Calculated properties

Task: estimate the r2SCAN+rVV10 result for a freestanding ZnO thin film with (10-10) orientation and 6 cation layers derived from the wurtzite structure (P63mc) (2×1 in-plane supercell, bare slab, 1 In replacing Zn plus 1 N replacing O in a 34 Å² cell, dopants one cation layer below the surface) (remark: not checked against measurements).
Answer: d_min(In–N) 2.08 Å and bond-vector change averaged over bonds far from the dopants 0.01 Å